Simulation summary

At the RPBE//rev-vdW-DF2 level, the ALD surface step IrCl3* + Zn* → IrCl2* + ZnCl* on Ir(111) with 15.5 nm⁻² of preadsorbed Zn (1.03 nm² of surface per periodic cell) (remark: it may split as it lands; the path may rise further; the barrier may be too low, as DFT didn't follow the whole path; only an estimate, as no saddle converged; the top lies below the separated reactants or products) shows an activation barrier from the separately adsorbed reactants of -0.73 eV.